Simulation summary

We ran revPBE on the (1 0 0) YSc4N5 surface in C2/m, no. 12 (slab thickness = 9.4 Å) (remark: doubtful: it includes the strain energy of another functional's geometry) and found that its surface energy is 2.77 J/m2.

When a neutral S-on-Se antisite defect (SSe) in ordered CdS0.5Se0.5 in P-4m2, no. 115 (simulation box of 32 atoms) is calculated with DFT (LDA), the theoretical widest gap near the Fermi level is 0.538 eV and the theoretical gap between filled and empty levels is 0.538 eV.

We ran vdW-DF-C09 on the (1 1 0) cubic TaC surface (slab thickness = 9.4 Å) (remark: doubtful: it includes the strain energy of another functional's geometry) and found that its surface energy is 3.90 J/m2. When TaC (phase not stated) is measured, the mean surface energy is 1.29 J/m² (1373 K).

We ran DFT (PBE) on a (101) film of PdPt (about 11 Å thick ({111} on the underlying cubic axes), with Au for the outermost Pd) and found that its mean distance to the nearest neighbour is 2.756 Å, its height between the outermost atoms is 9.578 Å and its distance from a replaced site to the nearest atom of the rest of the film is 2.793 Å.

When Pb substituting for In (next to 1 In and 3 Se) in In3GaTe2Se2 in P3m1 (1 in 12) is calculated with PBE+D3(BJ), the substitution energy is 1.06 eV.

When a slab model of the (10-10) surface of Sr (~11 Å thick, outermost Sr replaced by Pb) is calculated with vdW-DF-cx, the work function is 3.24 eV.

We ran SCAN on LiBeAs in P4/nmm, no. 129 (remark: doubtful: it includes the strain energy of another functional's geometry) and found that its energy of formation is -0.58 eV/atom.

We ran DFT (r2SCAN) on the (0 0 1) WMo2Si6 surface in C222, no. 21 (slab thickness = 6.6 Å) and found that its work function is 4.24 eV.

When a neutral missing Mn atom (VMn) in MnS in R-3m, no. 166 (28-atom supercell, Mn-rich conditions) is calculated with DFT (PBE), the defect formation energy is 1.02 eV.

When PdNi3 in Pmmn is calculated with PET-OMat-S (machine-learned potential), the energy of formation is 0.05 eV/atom.

When Nb substituting for Zr (NbZr) (site 2 of 3) in LaZr3Si4 in Pm, no. 6 (doped with 8.33% niobium, biaxially strained by -0.75% in the ordered crystal's own (001) plane) is calculated with DFT (PBE), the lattice constant a is 5.474 Å, the lattice constant b is 3.797 Å, the lattice constant c is 7.459 Å, the mean distance from the doped site to its 7 nearest neighbours is 2.769 Å and the change in volume per atom is -0.670 %.

When the (1 0 0) TiWO5 surface in Pmn21, no. 31 (slab thickness = 7.6 Å) is calculated with PET-OMAD-S (machine-learned potential), the surface energy is 0.52 J/m2.